Bi4Ti3O12 (C2/m), -0.8% biaxial strain in the (001) plane | DFT (LDA) | CBM effective mass: 0.41 m0
SnGe₂O₆ (C2, monoclinic), +1% biaxial strain parallel to (010) | TPSS | CBM effective mass: 0.42 m0
ordered ZnS₀.₂Se₀.₈ (R3m, rhombohedral), +1% biaxial strain parallel to (0001) | WC | CBM effective mass: 0.11 m0
ScAl₃O₆ (R3̄, rhombohedral) | DFT (LDA) (remark: doubtful) | CBM effective mass: 2.44 m0